DFT results

PBEsol on HSE06 geometries gives a vacancy of N in beta-Si3N4 (space group P63/m) (charge +2, spin 1/2, on the N site with 3 Si at a mean 1.73 Å, about Cs symmetry, nucleus: N with 3 Si at 1.68 to 1.76 Å, 3.79 Å from the atom with the most spin, mean of 2 alike) (remark: this charge is never the stable one) an isotropic ¹⁴N hfcc of 3.32 MHz, a dipolar hyperfine coupling T of ¹⁴N (A∥ = A_iso + 2T) of 1.10 MHz, a quadrupolar coupling constant CQ for nitrogen-14 of -2.03 MHz and an integrated spin magnetization in the atom's Voronoi volume of 0.021 electrons.